Simulation summary

r²SCAN+rVV10 gives a 3-atom Mo cluster on TiN(111), with a full layer of O in the places of the next N (lowest heaped or upright form) (remark: an idealized termination) a smallest Mo-Mo separation within the cluster of 2.20 angstrom, a distance to the nearest surface O atom of 2.13 angstrom, a Bader net charge on the supported cluster (positive = electron-deficient) of 1.60 e, a net spin magnetization of the cluster by Hirshfeld partitioning of 0.0 μB and an energy to detach the cluster from the support with its shape held frozen (positive if bound) of 5.11 eV. r²SCAN+rVV10 predicts that Mo_5 cluster on β-Si3N4(10-10) with 4.5 NH2 and 4.5 NH groups per nm² (lowest-energy 3D or upright configuration) has a smallest Mo-Mo separation within the cluster of 2.23 angstrom, a distance to the nearest surface N atom of 2.28 angstrom, a Bader net charge on the supported cluster (positive = electron-deficient) of 0.15 e, a net spin magnetization of the cluster by Hirshfeld partitioning of 1.6 μB and an energy to detach the cluster from the support with its shape held frozen (positive if bound) of 4.71 eV. r²SCAN+rVV10 gives a 4-atom molybdenum cluster on the bare (110) surface of rutile TiO2 (lowest-energy 3D or upright configuration) (remark: depends on the slab's thickness) a smallest Mo-Mo separation within the cluster of 2.18 angstrom, a distance to the nearest surface O atom of 2.05 angstrom, a Bader net charge on the supported cluster (positive = electron-deficient) of 2.14 e, a net spin magnetization of the cluster by Hirshfeld partitioning of 0.0 μB and an energy to detach the cluster from the support with its shape held frozen (positive if bound) of 7.77 eV. r²SCAN+rVV10 gives a 3-atom molybdenum nucleus on the clean α-MoO3(010) surface (lowest-energy 3D or upright configuration) (remark: an atom lies within the surface) a smallest Mo-Mo separation within the cluster of 2.40 angstrom, a distance to the nearest surface O atom of 1.93 angstrom, a Bader net charge on the supported cluster (positive = electron-deficient) of 4.00 e, a net spin magnetization of the cluster by Hirshfeld partitioning of 0.0 μB and an energy to detach the cluster from the support with its shape held frozen (positive if bound) of 11.61 eV. r²SCAN+rVV10 predicts that a 2-atom molybdenum cluster supported on α-cristobalite SiO2(101) with Si-H groups at a coverage of 4.9 nm⁻² (most stable flat-lying geometry) has a smallest Mo-Mo separation within the cluster of 2.01 angstrom, a distance to the nearest surface O atom of 2.63 angstrom, a Bader net charge on the supported cluster (positive = electron-deficient) of 0.10 e, a net spin magnetization of the cluster by Hirshfeld partitioning of 0.1 μB and an energy to detach the cluster from the support with its shape held frozen (positive if bound) of 0.43 eV. r²SCAN+rVV10 predicts that cluster of 3 Mo atoms on Ta(110) (most stable flat-lying geometry) has a smallest Mo-Mo separation within the cluster of 2.50 angstrom, a distance to the nearest surface Ta atom of 2.46 angstrom, a Bader net charge on the supported cluster (positive = electron-deficient) of -1.05 e, a net spin magnetization of the cluster by Hirshfeld partitioning of 0.0 μB and an energy to detach the cluster from the support with its shape held frozen (positive if bound) of 12.29 eV. r²SCAN+rVV10 predicts that a 5-atom Mo cluster on hydroxylated monoclinic HfO2(-111), with 2.3 terminal OH and 2.3 bridging OH per nm² (lowest-energy 3D or upright configuration) has a smallest Mo-Mo separation within the cluster of 2.24 angstrom, a distance to the nearest surface O atom of 2.14 angstrom, a Bader net charge on the supported cluster (positive = electron-deficient) of 0.82 e, a net spin magnetization of the cluster by Hirshfeld partitioning of 0.0 μB and an energy to detach the cluster from the support with its shape held frozen (positive if bound) of 6.39 eV. r²SCAN+rVV10 gives a 4-atom Mo cluster on bare Si0.5Ge0.5(100), with buckled dimers (p(2×2)) (most stable flat-lying geometry) (remark: may include a change of the surface itself; an atom lies within the surface; the flat form isn't level) a smallest Mo-Mo separation within the cluster of 2.32 angstrom, a distance to the nearest surface Si atom of 2.56 angstrom, a Bader net charge on the supported cluster (positive = electron-deficient) of 1.54 e, a net spin magnetization of the cluster by Hirshfeld partitioning of 0.0 μB and an energy to detach the cluster from the support with its shape held frozen (positive if bound) of 11.85 eV. r²SCAN+rVV10 predicts that a 2-atom Mo cluster on bare bixbyite In2O3(111) (lowest form found, including any reaction with the surface) (remark: it reacts with the surface, and a lower structure may well be missing) has a smallest Mo-Mo separation within the cluster of 2.94 angstrom, a distance to the nearest surface O atom of 1.69 angstrom, a Bader net charge on the supported cluster (positive = electron-deficient) of 3.05 e, a net spin magnetization of the cluster by Hirshfeld partitioning of 1.0 μB and an energy to detach the cluster from the support with its shape held frozen (positive if bound) of 7.95 eV. r²SCAN+rVV10 gives Mo_4 on clean W-terminated WC(0001) (most stable flat-lying geometry) a smallest Mo-Mo separation within the cluster of 2.47 angstrom, a distance to the nearest surface W atom of 2.55 angstrom, a Bader net charge on the supported cluster (positive = electron-deficient) of -0.34 e, a net spin magnetization of the cluster by Hirshfeld partitioning of 0.0 μB and an energy to detach the cluster from the support with its shape held frozen (positive if bound) of 13.55 eV. r²SCAN+rVV10 gives Mo_4 on hydroxylated α-Al2O3(0001) (15.3 bridging OH nm⁻²) (lowest-energy 3D or upright configuration) a smallest Mo-Mo separation within the cluster of 2.14 angstrom, a distance to the nearest surface O atom of 2.19 angstrom, a Bader net charge on the supported cluster (positive = electron-deficient) of 0.18 e, a net spin magnetization of the cluster by Hirshfeld partitioning of 1.7 μB and an energy to detach the cluster from the support with its shape held frozen (positive if bound) of 2.58 eV. r²SCAN+rVV10 gives an adsorbed Mo 2-mer on O-modified W(110) (2×1 adlayer, θ = 1/2, threefold-coordinated sites) (minimum-energy geometry found, adsorbate–surface reaction allowed) (remark: it reacts with the surface, and a lower structure may well be missing) a smallest Mo-Mo separation within the cluster of 2.66 angstrom, a distance to the nearest surface O atom of 1.90 angstrom, a Bader net charge on the supported cluster (positive = electron-deficient) of 1.69 e, a net spin magnetization of the cluster by Hirshfeld partitioning of 0.0 μB and an energy to detach the cluster from the support with its shape held frozen (positive if bound) of 7.90 eV. r²SCAN+rVV10 predicts that a 4-atom Mo cluster on monolayer MoTe2 (lowest heaped or upright form) has a smallest Mo-Mo separation within the cluster of 2.20 angstrom, a distance to the nearest surface Te atom of 2.59 angstrom, a Bader net charge on the supported cluster (positive = electron-deficient) of 0.81 e, a net spin magnetization of the cluster by Hirshfeld partitioning of 0.0 μB and an energy to detach the cluster from the support with its shape held frozen (positive if bound) of 4.57 eV. r²SCAN+rVV10 gives a 6-atom Mo cluster on a free monolayer of MoS2, with one top S in 16 missing (lowest heaped or upright form) (remark: the program warned about an electronic state) a smallest Mo-Mo separation within the cluster of 2.19 angstrom, a distance to the nearest surface S atom of 2.42 angstrom, a Bader net charge on the supported cluster (positive = electron-deficient) of 1.85 e, a net spin magnetization of the cluster by Hirshfeld partitioning of 1.2 μB and an energy to detach the cluster from the support with its shape held frozen (positive if bound) of 9.02 eV.